Q: What does r2SCAN + one-dimensional multiphonon theory with HSE06 coupling give for antisite silicon on the nitrogen sublattice in beta-Si3N4 (N site in a shell of 3 Si, mean radius 1.73 Å, charge states +1 and 0 with net moments of 0 μB and 1 μB respectively) (remark: one charge is never the lowest (negative U); depends on where the coupling is taken; such values missed their lab check badly, and real capture can be far faster)?
A: The direct multiphonon capture cross-section at 300 K (electron capture at charge +1) is 2.5e-14 cm².

Q: What does HSE06 on r2SCAN+rVV10 geometries give for a 180° domain wall on the (010) plane of Pca2_1 Hf0.5Zr0.5O2 (with the tetragonal pattern kept and the polar layers shifted by half a cell, cations ordered in planes that alternate along c, at +2% biaxial strain across the polar axis) (remark: not checked against measurements)?
A: The calculated band gap (of a single domain, on the supercell's k-mesh) is 5.59 eV, the calculated band gap (with the walls, on the supercell's k-mesh) is 5.58 eV, the valence band edge relative to a single domain's is 0.03 eV and the conduction band edge relative to a single domain's is 0.01 eV.

Q: What does RPBE give for indium at a substitutional site in Ni (Fm-3m, cubic)?
A: The local moment on the solute is -0.1 μB and the change in the total moment from the defect is -2.2 μB.

Q: What does B2GP-PLYP-D3(BJ)//ωB97X-D3(BJ) give for gaseous CuCl(OH2) (name: aquachlorocopper) (remark: not checked against measurements; the double hybrid and the other functionals disagree; an electronic state is unsure)?
A: The vertical ionization energy is 9.99 eV.